Simulation summary

Compound; Symmetry; Theory; Result; observed
CaIrTeO6; P-31c; r2SCAN shifted to the HSE06 gap; "refractive index at 589 nm (across c) 2.50; refractive index at 589 nm (along c) 2.20"; -
Zr2CdNaF11; C2/m, No. 12; r2SCAN shifted to the HSE06 gap; "refractive index at 589 nm (along c) 1.46; refractive index at 589 nm (along b) 1.48; refractive index at 589 nm (perpendicular to the bc plane) 1.49"; -
LuWO4; P2/c; r2SCAN+U shifted to the HSE06 gap; "refractive index at 589 nm (at 12° from c) 2.26; refractive index at 589 nm (along b) 2.27; refractive index at 589 nm (at 18° from a) 2.39"; -
Ba2CaBi2; Cmc21; r2SCAN shifted to the HSE06 gap + SOC; "refractive index at 589 nm (along a) 3.38; refractive index at 589 nm (along b) 3.90; refractive index at 589 nm (along c) 3.81"; -
Cs2V2O6·H2O; Pbcm, No. 57; r2SCAN shifted to the HSE06 gap; "refractive index at 589 nm (along a) 1.81; refractive index at 589 nm (along b) 1.76; refractive index at 589 nm (along c) 1.75"; -
SrLaAgS3; Pnma; r2SCAN shifted to the HSE06 gap; "refractive index at 589 nm (along a) 2.64; refractive index at 589 nm (along b) 2.63; refractive index at 589 nm (along c) 2.64"; -
Cs4PmAc3S8; R-3m; r2SCAN+rVV10 shifted to the HSE06 gap; "refractive index at 589 nm (across c) 2.21; refractive index at 589 nm (along c) 2.13"; -
dittmarite-type NH4NiPO4·H2O; -; r2SCAN+U+rVV10 shifted to the HSE06 gap; "refractive index at 589 nm (along a) 1.64; refractive index at 589 nm (along b) 1.63; refractive index at 589 nm (along c) 1.66"; -
La(NO3)3; P21/c; r2SCAN+rVV10 shifted to the HSE06 gap; "refractive index at 589 nm (along b) 1.65; refractive index at 589 nm (at 36° from a) 1.66; refractive index at 589 nm (at 40° from c) 1.77"; La(NO3)3 (phase not stated): refractive index = 1.598 (at 589 nm)
C8H16BrCoN4O5; P2_1/m, No. 11; r2SCAN+rVV10 shifted to the HSE06 gap; "refractive index at 589 nm (at 35° from a) 1.63; refractive index at 589 nm (at 38° from c) 1.86; refractive index at 589 nm (along b) 1.97"; -
ZrK2Se2S; C2/c, No. 15; r2SCAN+rVV10 shifted to the HSE06 gap; "refractive index at 589 nm (nearly perpendicular to the bc plane) 2.26; refractive index at 589 nm (along b) 2.27; refractive index at 589 nm (at 3° from c) 2.75"; -
UBa2K3O6; C2/m, No. 12; r2SCAN+U shifted to the HSE06 gap; "refractive index at 589 nm (perpendicular to the ab plane) 1.81; refractive index at 589 nm (along a) 1.87; refractive index at 589 nm (along b) 1.88"; -
BiCeNa2Se4; P2/m, No. 10; r2SCAN+rVV10 shifted to the HSE06 gap; "refractive index at 589 nm (nearly perpendicular to the ab plane) 2.47; refractive index at 589 nm (at 4° from a) 2.62; refractive index at 589 nm (along b) 2.67"; -
AuFe2CsBr8; C2/m, No. 12; r2SCAN+U+rVV10 shifted to the HSE06 gap; "refractive index at 589 nm (nearly perpendicular to the ab plane) 2.15; refractive index at 589 nm (at 3° from a) 2.28; refractive index at 589 nm (along b) 2.46"; -
Rb3Np3ZrSe8; R-3m; r2SCAN+rVV10 shifted to the HSE06 gap; "refractive index at 589 nm (across c) 2.15; refractive index at 589 nm (along c) 2.30"; -
Li2Mn(SO4)2·2H2O; P2_1/c, No. 14; r2SCAN+U+rVV10 shifted to the HSE06 gap; "refractive index at 589 nm (at 37° from c) 1.58; refractive index at 589 nm (along b) 1.58; refractive index at 589 nm (at 45° from a) 1.60"; -
AgCaBr4; P2_1/c, No. 14; r2SCAN+rVV10 shifted to the HSE06 gap; "refractive index at 589 nm (along b) 1.97; refractive index at 589 nm (at 27° from a) 2.26; refractive index at 589 nm (at 39° from c) 2.62"; -
IrSr3NaO6; R-3c, No. 167; r2SCAN shifted to the HSE06 gap; "refractive index at 589 nm (across c) 1.63; refractive index at 589 nm (along c) 1.35"; -
Mo2MnKO8; P-1, No. 2; r2SCAN+U shifted to the HSE06 gap; "refractive index at 589 nm (at 44° from c) 1.92; refractive index at 589 nm (at 35° from a) 1.96; refractive index at 589 nm (at 50° from b) 1.99"; -
C20H18Cl4N8Pd2; P-1, No. 2; r2SCAN+rVV10 shifted to the HSE06 gap; "refractive index at 589 nm (at 53° from c) 1.71; refractive index at 589 nm (at 34° from a) 1.89; refractive index at 589 nm (at 35° from b) 1.96"; -
MoVAlO6; P4_2nm, No. 102; r2SCAN+U shifted to the HSE06 gap; "refractive index at 589 nm (across c) 2.79; refractive index at 589 nm (along c) 2.83"; -
SrGa2UBr8; P2/m; r2SCAN+U shifted to the HSE06 gap; "refractive index at 589 nm (at 43° from a) 1.97; refractive index at 589 nm (at 8° from b) 2.03; refractive index at 589 nm (at 45° from c) 2.20"; -
C6H6ClN; P2_1/c, No. 14; r2SCAN+rVV10 shifted to the HSE06 gap; "refractive index at 589 nm (along b) 1.72; refractive index at 589 nm (at 22° from c) 1.73; refractive index at 589 nm (at 26° from a) 1.87"; -
Ru3PbNa2O8; R3m, No. 160; r2SCAN shifted to the HSE06 gap; "refractive index at 589 nm (across c) 2.95; refractive index at 589 nm (along c) 2.38"; -
CeNI; P4/nmm; r2SCAN shifted to the HSE06 gap + SOC; "refractive index at 589 nm (across c) 3.56; refractive index at 589 nm (along c) 3.11"; -
C6H18CoHgN4S5Sb2; P-1, No. 2; r2SCAN+rVV10 shifted to the HSE06 gap; "refractive index at 589 nm (at 56° from c) 2.26; refractive index at 589 nm (at 34° from c) 2.29; refractive index at 589 nm (at 43° from a) 2.56"; -
ScGdCs2S4; P-3m1, No. 164; r2SCAN+rVV10 shifted to the HSE06 gap; "refractive index at 589 nm (across c) 2.42; refractive index at 589 nm (along c) 2.31"; -
Be2SrSi2O7; Pmn2_1, No. 31; r2SCAN shifted to the HSE06 gap; "refractive index at 589 nm (along a) 1.66; refractive index at 589 nm (along b) 1.67; refractive index at 589 nm (along c) 1.66"; -
MnVF4; Cmmm; r2SCAN+U shifted to the HSE06 gap; "refractive index at 589 nm (along a) 1.54; refractive index at 589 nm (along b) 1.53; refractive index at 589 nm (along c) 1.55"; -
ThCuNaS3; Cmcm, No. 63; r2SCAN shifted to the HSE06 gap; "refractive index at 589 nm (along a) 2.60; refractive index at 589 nm (along b) 2.36; refractive index at 589 nm (along c) 2.61"; -
CuBaSbTe3; P2_1/m, No. 11; r2SCAN+rVV10 shifted to the HSE06 gap; "refractive index at 589 nm (at 28° from a) 4.12; refractive index at 589 nm (along b) 4.56; refractive index at 589 nm (at 42° from c) 5.00"; -
CsRb2CuCl5; Ibam; r2SCAN+rVV10 shifted to the HSE06 gap; "refractive index at 589 nm (along a) 1.71; refractive index at 589 nm (along b) 1.72; refractive index at 589 nm (along c) 1.79"; -